DFT results

r2SCAN gives a Ga atom (bonded to 5 O; 3.95 Å from the defect) at an O vacancy (charge +2; the missing O was bonded to 1 Ga and 2 Zn; nearest metals Zn at 2.2 Å, Ga at 2.5 Å, Zn at 2.8 Å, Ga at 3.1 Å and Ga at 3.5 Å) in amorphous InGaZnO4 (remark: not checked against measurements; a learned potential made the glass; without the cell's charged background, about 0.2 eV higher per unit of positive charge; with the core hole its sign may differ) an initial-state Ga 1s binding energy relative to the average for gallium in the defect-free film of 0.32 eV and an initial-state chemical shift of the Ga 1s XPS binding energy from the same atom's defect-free value of 0.12 eV.